Calculated properties

## tetragonal (P42/nmc) ZrO2 with Al on 6.25% of the cation sites and compensating vacancies on 1.56% of the O sites, clamped to the polar phase's (111) plane at +1% biaxial strain, in its own lowest orientation, one quasi-random Zr30Al2O63 cell
r2SCAN+rVV10 results
V per cation: 33.66 Å³
in-plane film stress, averaged over the two in-plane directions (tensile > 0): 2.4 GPa

## dissociation of adsorbed CH₃C(CH₃)O into CH₃CCH₃* and O* on Al-terminated Al₃Ti(110)
harmonic transition-state theory on RPBE//rev-vdW-DF2 results
log10(kf/s⁻¹) at 200 °C: 12.1
log10(kf/s⁻¹) at 300 °C: 12.4
log10(kf/s⁻¹) at 400 °C: 12.6
log₁₀(k_−1/s⁻¹), reverse step, per site with θ = 1 for each reacting adsorbate, T = 300 °C: 1.1
log10 γ at 300 °C, γ = reaction probability per gas-surface collision: -5.8

## a-SiO₂ (normal density, bond-switching model), one triplet O2 molecule, permeation bottleneck of one glass cell, within a ring comprising 7 silicon and 7 oxygen atoms, nearest atom of the undisturbed matrix 2.44 Å from the centre, shortest contact 2.51 Å, O to O
r2SCAN on r2SCAN+rVV10 geometries results
remark: the same calculation in r2SCAN+rVV10 missed its lab check on average over such films; the glass is a bond-switching model; the search can miss sites where the gas takes an electron or reacts
gas permeation barrier, taken as the maximum insertion energy along the easiest path through the glass with respect to the free gas: 0.47 eV
energy barrier for diffusion along the easiest path through the glass (highest point minus lowest-energy site): 0.56 eV

## clean tungsten (110) surface, ordered monolayer of the thiol C2H6S (R-SH → RS* + ½ H2, R = ethyl), 4.04 × 10¹⁴ molecules/cm², 2 per cell
BEEF-vdW on rev-vdW-DF2 geometries results
remark: this kind of calculation missed its lab check; such changes were mostly too negative
ΔWF upon coating: -1.93 eV

## pristine Pt(111), inhibitor layer of pyridine (bound by pyridine → C5H4N* + ½ H2), simulation cell cross-section 1.67 nm²
RPBE//r2SCAN+rVV10 results
remark: r2SCAN+rVV10 missed its lab check on layers' densities and losses
ΔE_rxn per added molecule, 3.6 → 4.2 nm⁻²: 1.44 eV
ΔE_rxn per added molecule, 4.2 → 4.8 nm⁻²: 2.12 eV

## In in place of one Co atom 0.1 Å below the Co/Si-terminated CoSi(100) surface, In relaxes off the site
BEEF-vdW on rescaled rev-vdW-DF2 geometries results
remark: the same calculation in rev-vdW-DF2 missed its lab check on pure metals; the clean slab may be magnetic
substitution energy ΔE_sub (In source: InH₃ gas minus 3/2 H₂, Co sink: bulk ferromagnetic Co): -1.60 eV

## bixbyite In₂O₃ (No. 206), Fe_In, 1×10²⁰ cm⁻³ of neutral defects at In(S₆) sites, each with 5 unpaired electrons
PBEsol (partly with r2SCAN force constants) + T-matrix and Boltzmann transport results
remark: the same calculation in r2SCAN missed its lab check; leaves out scattering by the defect's spin or reorientation
mean phonon relaxation rate due to defect scattering at 0.5 THz: 0.0075 ns⁻¹
mean phonon relaxation rate due to defect scattering at 1 THz: 0.12 ns⁻¹
mean phonon relaxation rate due to defect scattering at 1.5 THz: 0.60 ns⁻¹
mean phonon relaxation rate due to defect scattering at 2 THz: 1.9 ns⁻¹
mean phonon relaxation rate due to defect scattering at 3 THz: 15 ns⁻¹
mean phonon relaxation rate due to defect scattering at 4 THz: 12 ns⁻¹

## cassiterite (SnO₂), Si_Sn, charge +1, spin 1/2, about C2v symmetry, nucleus: Sn with 6 O at 2.05 to 2.12 Å, 3.64 Å from the atom with the most spin, mean of 2 alike
PBEsol on HSE06 geometries results
remark: the isotropic part lacks core polarization
¹¹⁹Sn isotropic hyperfine parameter: 33.1 MHz
axial component b of the tin-119 hyperfine tensor (A∥ = A_iso + 2b): -0.40 MHz

## SiGe (F-43m) with 6.25% of the Si atoms replaced by In (1.5×10²¹ cm⁻³), non-SOC calculation, ordered alloy host at its undoped r2SCAN lattice constants, periodic neutral impurity array
HSE06 on r2SCAN geometries results
remark: not checked against measurements
number of mobile holes per impurity atom: 1
calculated bandgap of the undoped material: 1.091 eV

## Ta₃N₅ (No. 63), C_Ta, 8f Wyckoff site, 6 N neighbours, mean distance 2.09 Å
r2SCAN with HSE06 band edges results
remark: this method missed its lab check
maximum stable charge state, q_max: 3 e
lowest charge state that is stable: -1 e

## Zn at the Σ9 (221)[1-10] symmetric tilt grain boundary in bcc Mo, replacing Mo, 3.36 solute atoms per nm²
PBEsol + Landauer transport results
remark: the same calculation in r2SCAN missed its lab check on pure metals' clean boundaries; may not be converged
impurity-induced excess boundary resistance (resistance × area): 0.132 fΩ m²
RA: 0.978 fΩ m²
average probability of electron reflection: 54.8 %
Landauer G/A: 0.5600 ×10¹⁵ S/m²

## gas-phase abstraction Ru(PhEt)(chd) + H → Ru(cyclo[C(CH2CH2)CHCHCHCHCH])(chd) + H2, PhEt: ethylbenzene, chd: 1,3-cyclohexadiene
PW6B95-D3(BJ)//ωB97X-D3(BJ) results
remark: the same calculation in ωB97M-V missed its lab check on activation energies
enthalpy barrier at 298 K with respect to the free reactants on the doublet potential energy surface: 30.5 kJ mol⁻¹